Simulation summary

With B2GP-PLYP-D3(BJ)//ωB97X-D3(BJ), we obtain for the gas-phase dissociation Al(tBu)Cl2 → Al(tBu)Cl + Cl (remark: not checked against measurements) a bond dissociation energy at 0 K of 5.00 eV.
Calculations on the gas-phase dissociation Ga(EtCp)Me → GaMe + EtCp with ωB97M-V//ωB97X-D3(BJ) (remark: not checked against measurements) yield a bond dissociation energy at 0 K of 1.13 eV.
Calculations on the gas-phase dissociation WSF → WF + S with ωB97M-V//ωB97X-D3(BJ) (remark: not checked against measurements) yield a bond dissociation energy at 0 K of 5.59 eV.
With B2GP-PLYP-D3(BJ)//ωB97X-D3(BJ), we obtain for the gas-phase dissociation SiF4(PMe3) → SiF3(PMe3) + F (remark: not checked against measurements) a bond dissociation energy at 0 K of 6.52 eV.
With ωB97M-V//ωB97X-D3(BJ), we obtain for the gas-phase dissociation SiMe2(OMe)2 → SiMe(OMe)2 + CH3 (remark: not checked against measurements) a bond dissociation energy at 0 K of 4.16 eV.
With B2GP-PLYP-D3(BJ)//ωB97X-D3(BJ), we obtain for the gas-phase dissociation ZrMeF2 → ZrF2 + CH3 (remark: not checked against measurements; a ground state's spin is unsure) a bond dissociation energy at 0 K of 3.20 eV.
Calculations on the gas-phase dissociation Htriaz → (CH3)2CHNHNNC(CH3)2 + H (parent molecule: 1,3-diisopropyltriazene) with PBE0-D3(BJ)//ωB97X-D3(BJ) (remark: not checked against measurements) yield a bond dissociation energy at 0 K of 3.07 eV.
With ωB97M-V//ωB97X-D3(BJ), we obtain for the gas-phase dissociation MoH2Cl → MoH2 + Cl (remark: not checked against measurements) a bond dissociation energy at 0 K of 3.98 eV.
With B2GP-PLYP-D3(BJ)//ωB97X-D3(BJ), we obtain for the gas-phase dissociation In(CH2tBu)Cl2 → InCl2 + CH2tBu (remark: not checked against measurements) a bond dissociation energy at 0 K of 2.66 eV.
Calculations on the gas-phase dissociation Se(OH)(OiPr) → Se(OH) + OiPr with B2GP-PLYP-D3(BJ)//ωB97X-D3(BJ) (remark: not checked against measurements) yield a bond dissociation energy at 0 K of 2.52 eV.
With PBE0-D3(BJ)//ωB97X-D3(BJ), we obtain for the gas-phase dissociation WCl5(OH) → WCl5 + OH (remark: not checked against measurements) a bond dissociation energy at 0 K of 2.83 eV.
With CCSD(T)//ωB97X-D3(BJ), we obtain for vapor-phase C3F6 splitting into neutral C2F3 and CF3 fragments (parent molecule: hexafluoropropene) (remark: not checked against measurements) a bond dissociation energy at 0 K of 4.72 eV.
With PBE0-D3(BJ)//ωB97X-D3(BJ), we obtain for vapor-phase ZrO(OH)2 splitting into neutral ZrO(OH) and OH fragments (remark: not checked against measurements) a bond dissociation energy at 0 K of 5.08 eV.
Calculations on the gas-phase dissociation SiF3(OEt) → SiF3 + OEt with CCSD(T)//ωB97X-D3(BJ) (remark: not checked against measurements; a structure keeps a stray imaginary mode) yield a bond dissociation energy at 0 K of 5.49 eV.
With PBE0-D3(BJ)//ωB97X-D3(BJ), we obtain for the gas-phase dissociation nPrSH → nPr + SH (parent molecule: 1-propanethiol) (remark: not checked against measurements) a bond dissociation energy at 0 K of 3.08 eV.
With B2GP-PLYP-D3(BJ)//ωB97X-D3(BJ), we obtain for GaF(OH)2 → Ga(OH)2 + F (gas phase) (remark: not checked against measurements) a bond dissociation energy at 0 K of 5.35 eV.